First-principles data

The Mo_i defect in orthorhombic diantimony triselenide in Pnma, orthorhombic was studied in r2SCAN+rVV10, where its nearest-neighbour Mo–Se distance, charge state +6 equals 2.31 Å, its nearest-neighbour Mo–Se distance, charge state +5 equals 2.30 Å, its nearest-neighbour Mo–Se distance, charge state +4 equals 2.39 Å, its nearest-neighbour Mo–Se distance, charge state +3 equals 2.55 Å, its nearest-neighbour Mo–Se distance, charge state -2 equals 2.55 Å and its nearest-neighbour Mo–Se distance, charge state -3 equals 2.57 Å.